First-principles data

crystal, system, theory, remark, "log10 of the rate constant of crossing the barrier in s⁻¹ (from the adsorbed state, 300 °C)", "log10 of the rate constant of crossing the barrier in s⁻¹ (from the adsorbed state, 400 °C)"
α-cristobalite SiO2(101) with 4.9 single silanols per nm², "reaction O-Fe(iPr-amd)* + NH3 → O-Fe(NH2)* + HiPr-amd (co-reactant's ligand exchange; following O-H* + Fe(iPr-amd)2 → O-Fe(iPr-amd)* + HiPr-amd; the grafted Fe is bonded to one O and one OH of the surface; iPr-amd = N,N'-diisopropylacetamidinato), 1.63 nm² cell", transition-state theory on RPBE//r2SCAN+rVV10, r2SCAN+rVV10 missed its lab check on barriers, 7.3, 8.0